compound & case & functional & remark & ⁶⁷Zn quadrupole coupling C_Q (eQV_zz/h) [MHz] \\
\hline
low-density amorphous InGaZnO4 (5.53 g/cm³) & Zn atom (bonded to 4 O; to 5 O without the defect; 3.12 Å from the defect) at an O vacancy (charge +2; the missing O was bonded to 2 In and 1 Ga; nearest metals In at 2.5 Å, Ga at 3.0 Å, In at 3.0 Å, Zn at 3.1 Å and In at 3.3 Å) & HSE06 on r2SCAN geometries & such values missed their lab check; a learned potential made the glass & 25.9 \\